Calculated properties

Be3ZnTe4 (space group P-43m) by r2SCAN => energy of mixing ΔE_mix (reference states: ZnTe and BeTe, both in space group F-43m) 16.83 meV/atom
BeZnTe2 (space group P-4m2) by PBEsol+U (remark: doubtful: it includes the strain energy of another functional's geometry) => energy of mixing ΔE_mix (reference states: ZnTe and BeTe, both in space group F-43m) 18.14 meV/atom